{"compound": "AgGeSiTe4", "space_group": "P2/c", "method": "r²SCAN+rVV10", "D_calc [g/cm3]": 5.38, "signed distance to the hull of all other phases (positive above) [meV per atom]": 25, "cohesive energy per atom [eV per atom]": 3.20}